Calculated properties

bare Mo(110) versus methylated amorphous SiO₂ (a model of SiOCH), with 2.8 Si-CH₃ and 1.4 OH per nm², initial uptake of bis(ethylcyclopentadienyl)ruthenium after the inhibitor bis(dimethylamino)dimethylsilane (100 Pa; a layer with a one-molecule gap in each cell wherever it stays, which leaves SiOCH with none), p_precursor = 10 Pa by transition-state theory on rev-vdW-DF2//r²SCAN+rVV10 (no better than guessing on published processes) (remark: this method missed its lab check on sticking probabilities; first steps on ideal surfaces, not a film's selectivity; one patch of a glass that a learned potential made; the limits are for a further step that takes 1 s or no time; the slab may have a lower form; this approach missed its lab check on selectivity; uptake on Mo(110) may be too high; uptake on SiOCH may be too high) => lower bound on log10 of the ratio of uptake rates, Mo(110) to SiOCH, at 150 °C 19.1, upper bound for the uptake rate on Mo(110) relative to that on SiOCH, as log10, at 150 °C 22.0